Calculated properties

- Co₁₃Cu₅O₂₄ [No. 119]: r2SCAN+U largest atom-resolved magnetic moment 2.47 μ_B, magnetic polarization J 0.00 T, energy gain of the FM state over the most stable alternative spin configuration -11 meV per magnetic atom
- FeYAsO₆ [No. 131]: r2SCAN+U+rVV10 largest atom-resolved magnetic moment 3.80 μ_B, magnetic polarization J 0.00 T, magnitude of the spin polarization at the Fermi level 0.00 %, energy gain of the FM state over the most stable alternative spin configuration -10 meV per magnetic atom
- Nb₂La₃Ge₂ [No. 57]: DFT (r2SCAN) largest atom-resolved magnetic moment 0.71 μ_B, magnetic polarization J 0.00 T, magnitude of the spin polarization at the Fermi level 0.00 %, energy gain of the FM state over the most stable alternative spin configuration -13 meV per magnetic atom
- CaMnAl2O6 [C2/c]: r2SCAN+U (remark: the magnetic order is undecided) largest atom-resolved magnetic moment 2.57 μ_B, magnetic polarization J 0.32 T, energy gain of the FM state over the most stable alternative spin configuration 0.0 meV per magnetic atom
- CrAlSc₃N₅ [No. 8]: DFT (r2SCAN) largest atom-resolved magnetic moment 2.37 μ_B, energy gain of the FM state over the most stable alternative spin configuration -73 meV per magnetic atom
- Ni₄CoFe₃B₄ [No. 39]: DFT (r2SCAN) (remark: the magnetic order is undecided) largest atom-resolved magnetic moment 2.54 μ_B, magnetic polarization J 1.02 T, magnitude of the spin polarization at the Fermi level 47 %, energy gain of the FM state over the most stable alternative spin configuration 0.0 meV per magnetic atom
- CoCa₂H₄ [No. 139]: DFT (r2SCAN) largest atom-resolved magnetic moment 1.19 μ_B, magnetic polarization J 0.00 T, magnitude of the spin polarization at the Fermi level 0.00 %, energy gain of the FM state over the most stable alternative spin configuration -159.9 meV per magnetic atom
- WOCl2 [C2/m]: r2SCAN+U+rVV10 (remark: the magnetic order is undecided) largest atom-resolved magnetic moment 0.90 μ_B, magnetic polarization J 0.00 T, magnitude of the spin polarization at the Fermi level 0.00 %
- U₂KO₆ [No. 99]: r2SCAN+U largest atom-resolved magnetic moment 0.92 μ_B, magnetic polarization J 0.00 T, energy gain of the FM state over the most stable alternative spin configuration -11.7 meV per magnetic atom
- SnCo₂BaN₂ [No. 65]: DFT (r2SCAN) largest atom-resolved magnetic moment 1.81 μ_B, magnetic polarization J 0.00 T, magnitude of the spin polarization at the Fermi level 0.00 %, energy gain of the FM state over the most stable alternative spin configuration -208 meV per magnetic atom
- AlPt₂Mn₂ [No. 139]: DFT (r2SCAN) largest atom-resolved magnetic moment 4.01 μ_B, magnetic polarization J 0.00 T, magnitude of the spin polarization at the Fermi level 0.00 %, energy gain of the FM state over the most stable alternative spin configuration -142 meV per magnetic atom
- Ru₄Co₁₉Lu₆ [No. 216]: DFT (r2SCAN) largest atom-resolved magnetic moment 2.12 μ_B, magnetic polarization J 0.98 T, magnitude of the spin polarization at the Fermi level 56 %, energy gain of the FM state over the most stable alternative spin configuration 30 meV per magnetic atom
- CrMoO4 [I41md]: r2SCAN+U largest atom-resolved magnetic moment 2.41 μ_B, magnetic polarization J 0.73 T, energy gain of the FM state over the most stable alternative spin configuration 22.5 meV per magnetic atom
- RuCoO₃ [No. 2]: r2SCAN+U largest atom-resolved magnetic moment 2.47 μ_B, magnetic polarization J 0.22 T
- TiW2O6 [P-1]: r2SCAN+U largest atom-resolved magnetic moment 0.91 μ_B, magnetic polarization J 0.00 T, energy gain of the FM state over the most stable alternative spin configuration -26 meV per magnetic atom
- Co₆LaCa₅N₆ [No. 21]: DFT (r2SCAN) largest atom-resolved magnetic moment 1.38 μ_B, magnetic polarization J 0.00 T, magnitude of the spin polarization at the Fermi level 0.00 %, energy gain of the FM state over the most stable alternative spin configuration -165 meV per magnetic atom